| Compound | Symmetry | Functional | Result |
|---|---|---|---|
| Hf2Pd2GaSb | I-42d | r2SCAN shifted to the HSE06 gap | static refractive index n(0) 4.22; ε_inf 17.8; n(589 nm) 4.82; Δn (long-wavelength limit) 0.016; birefringence at 589 nm 0.253; E_onset (direct absorption, α = 1/μm) 1.10 eV |
| Ba6Sr2RhAu | Fm-3m | r2SCAN | elastic shear modulus 9.0 GPa; elastic modulus 22.7 GPa; Poisson coefficient 0.27; crystallographic density Dx 4.12 g cm⁻³; B 16.2 GPa; universal anisotropy factor AU 0.06 |
| intermetallic Sr₃Pd₈In | R3m | r2SCAN | orbital-resolved DOS at EF for Sr 4d (eV⁻¹ per Sr atom) 0.11; orbital-resolved DOS at EF for Pd 4d (eV⁻¹ per Pd atom) 0.45; orbital-resolved DOS at EF for In 5s (eV⁻¹ per In atom) 0.044; orbital-resolved DOS at EF for In 5p (eV⁻¹ per In atom) 0.10 |
| RaGa(BO₃)F₂ | P6₃/m | r2SCAN | number of electrons in occupied 4s states per Ga atom 0.5; mean energy of the filled gallium 4s states measured from the valence band edge -5.93 eV; number of electrons in occupied 4p states per Ga atom 0.7; mean energy of the filled gallium 4p states measured from the valence band edge -3.90 eV; number of electrons in occupied 2p states per B atom 1.0; mean energy of the filled boron 2p states measured from the valence band edge -3.63 eV |
| intermetallic La₂Pt₂Bi | P4/mbm | r2SCAN+rVV10 | Drude plasma frequency 3.95 eV; r.m.s. Fermi speed 5.31 ×10⁵ m/s; electrical resistivity times electron MFP 18.0 ×10⁻¹⁶ Ω m²; lowest Drude plasma frequency 3.59 eV; maximum plasma frequency 4.59 eV; ρλ along the most favorable axis 14.4 ×10⁻¹⁶ Ω m² |
| dimolybdenum phosphide | P2₁/m | r2SCAN | average interband ε₂ between 800 and 2500 nm 31 |
| Cs₃Ca₂PaTe₆ (cesium calcium protactinium telluride) | C2/m | HSE06 | calculated E_gap 2.37 eV |
| intermetallic CaPd₃Bi₂ | C2/m | r2SCAN | D(EF) with spin-orbit interaction 0.41 per eV per atom |